DFT results

compound; symmetry; case; theory; remark; substitution energy [eV]
Ni4TiP2; P42/mnm, no. 136; As(P), 1 in 8; HSE06; -; 1.0
AlCuSTe; Cc, no. 9; I(Te), 1 in 10; MS0; doubtful: it includes the strain energy of another functional's geometry; 2.1
TaNbW6; P4/mmm; Hf substituting for Ta, 1 in 4; r²SCAN; -; 0.5
Pt4Mo; C2/m, no. 12; Zn(Pt), 1 in 24; r2SCAN+rVV10; -; -0.7
rock-salt AgBr; Fm-3m; Cl substituting for Br, 1 in 16; HSE06; -; -0.1
zircon-type ZrSiO4; -; As(O), 1 in 32; r2SCAN+D3(BJ)-ATM; -; 9.4
TiCa4N4; P-1, no. 2; Sc(Ti), 1 in 4; r²SCAN; -; 2.5
V5Sb4; I4/m, no. 87; W(V) (12-fold site), 1 in 15; OFR2; doubtful: it includes the strain energy of another functional's geometry; 0.2
In2ZnS2Se2; P1, no. 1; Cd(Zn), 1 in 5; PET-OMat-S (machine-learned potential); -; 0.2
Nb2CaSrO6; I-42m, no. 121; Bi(Ca), 1 in 4; PET-MAD-S 1.6 (machine-learned potential); -; 5.7
NiNb4As; P4/mcc, no. 124; Ta(Nb), 1 in 16; r²SCAN; -; 0.0
Hf4C3O; Cmmm, no. 65; B(C) (site 1 of 2), 1 in 12; r2SCAN+D3(BJ)+SOC; doubtful: it includes the strain energy of another functional's geometry; 1.1
scheelite-type BaWO4; I41/a; Bi substituting for Ba, 1 in 4; PBEsol; -; 6.8
Hg6CdTe7; Cm, no. 8; Br(Te) (site 6 of 7), 1 in 21; optB88-vdW; doubtful: it includes the strain energy of another functional's geometry; -0.6
Pt3Ge2; Cmcm, no. 63; Sc(Ge) (7-fold site), 1 in 12; PET-MAD-S 1.6 (machine-learned potential); -; -1.2
PtNb2Si2; C2/m, no. 12; Co(Pt), 1 in 6; PBEsol; -; 0.2
Nb2SrBa3O9; P-3m1, no. 164; Au(Nb), 1 in 4; LDA; doubtful: it includes the strain energy of another functional's geometry; 10.0
monoclinic HfO2; -; Ce(Hf), 1 in 8; PET-OMat-S (machine-learned potential); -; 1.0
6H-FeBaO3; -; Na(Ba) (site 2 of 2), 1 in 6; r²SCAN; -; 4.1
ε-FeSi; P213, no. 198; vanadium-on-Fe substitution, 1 in 16; r²SCAN; doubtful; -0.1
B20 AlPd; -; Au(Pd), 1 in 16; AM05; doubtful: it includes the strain energy of another functional's geometry; 0.6
Al6IrSi2; P31m, no. 157; Ag(Ir), 1 in 6; LDA; doubtful: it includes the strain energy of another functional's geometry; 2.9
BeAl2SiN4; I-42m; Pb substituting for Al, 1 in 16; r²SCAN; -; 8.0
GaZnCu2Te4; I-42m, no. 121; Fe(Zn), 1 in 4; r²SCAN; -; 1.0